Simulation summary

Calculations on a neutral N-site vacancy (V_{N}) (site 1 of 2) in scandium nitride (Sc5N4) (space group #166) (36-atom supercell) with PBEsol yield a DOS near EF (about ±0.4 eV) of 0.362 states/eV per atom.

Calculations on the (10-10) facet of Ti-Nb-Ru-Al compound Ti2NbRu6Al3 (space group #164) (film 11.1 angstroms in thickness) with r2SCAN+SOC yield a WF of 4.19 eV.

With r2SCAN-L, we obtain for a neutral Mg-site vacancy (V_{Mg}) (site 2 of 2) in Mg-Au-In compound Mg3Au12In (space group #123) (32-atom supercell) a DOS near EF (about ±0.4 eV) of 0.308 states/eV per atom.

With LDA, we obtain for the (10-11) facet of nickel gold tin antimonide (Ni2AuSn2Sb2) (space group #166) (film 11.0 angstroms in thickness) a surface energy γ of 0.93 J/m².

With LDA, we obtain for the (11-20) facet of Hf2ZrC2N (space group #156) (film 9.8 angstroms in thickness) (remark: doubtful: it includes the strain energy of another functional's geometry) a surface energy γ of 3.85 J/m².

With PBEsol, we obtain for the Ni-Cu-Al compound Ni4Cu3Al (space group #139) a DOS near EF (about ±0.2 eV) of 0.603 states/eV per atom, a G_Hill of 73.55 GPa, an E_VRH of 195.9 GPa, a single-crystal elastic constant C11 of 265.6 GPa, a single-crystal elastic constant C12 of 134.3 GPa and a single-crystal elastic constant C13 of 180.2 GPa.

Calculations on Ta-site Nb (Nb_{Ta}) in TaPtSe3Te (space group #8) (16.7% Nb substitution) with LDA yield a DOS near EF (about ±0.4 eV) of 0.486 states/eV per atom.

With LDA, we obtain for GeS (space group #38) a DOS near EF (about ±0.4 eV) of 0.085 states/eV per atom.

With PBEsol, we obtain for the (001) facet of Ta-Pt compound Ta8Pt (space group #69) (film 20.5 angstroms in thickness) a surface energy γ of 2.99 J/m².

Calculations on the (010) facet of Ba-Sr-Au compound Ba4SrAu (space group #11) (film 12.5 angstroms in thickness) with r2SCAN yield a WF of 2.31 eV.

Calculations on the Ru-Co-Cu-Al compound RuCoCu2Al6 (space group #156) with PBEsol yield a DOS near EF (about ±0.4 eV) of 0.396 states/eV per atom.

Calculations on a 2D sheet of Po3Bi2 (space group #166) (N = 2 layers) with HSE06+D3(BJ) yield a calculated direct band gap of 0.594 eV.